LaPdGaAl2 (space group Imm2) by MACE-MPA-0 (machine-learned potential) -> bulk modulus 79 GPa
CsInS2 (space group R-3m) by PET-OMAD-S (machine-learned potential) -> G_VRH 20.85 GPa, isotropic Young's modulus in the Voigt–Reuss–Hill (VRH) scheme 54.38 GPa, c11 71.20 GPa, c12 35.71 GPa, c13 28.24 GPa, c33 90.94 GPa
PtMn3As (space group No. 115) by DFT (r2SCAN) -> average volume per atom 19.6 A^3/atom
Zn2BeHgS2Se2 (space group No. 3) by DFT (PBEsol) (remark: without LO-TO splitting) -> highest optical phonon frequency at Γ 479 1/cm
AlPt2Co2 (space group No. 12) by EAM (force field) (remark: without LO-TO splitting) -> highest optical phonon frequency at Γ 303 1/cm
Rb3AuBr2 (space group I4/mmm), on the lattice of Rb3AuI2 by MS1 -> calculated VBM–CBM gap 3.33 eV
CdSnPAs (space group I212121) by PET-MAD-S 1.6 (machine-learned potential) -> bulk modulus 57 GPa
InTi4MgN2 (space group No. 187) by PBEsol+DMFT -> maximum PM-phase persistent d-shell moment 0.143 μ_B, maximum instantaneous local moment of a d shell 1.587 μ_B, m*/m_band 1.213